DFT results

formula, space group, system, method, mean atomic volume [Å^3/atom]
LuLaSbTe, #160, -, r2SCAN, 31.1
Ba2LaZrO6, C2/m, at 8 GPa, PET-MAD-S 1.6 (machine-learned potential), 15.7
SrCaAuSb, F-43m, -, BEEF-vdW, 29.7
AlP, P42/mnm, -, r2SCAN, 21.5
TiZrHfS6, #156, -1.5% axial strain in the [11-20] direction, rVV10, 21.6
Sn3CGe2, I-4m2, -, PBEsol, 23.9
PbIn, #70, -, MACE-MPA-0 (machine-learned potential), 29.6
ordered PbS0.25Se0.75, #166, -, HSE06, 28.7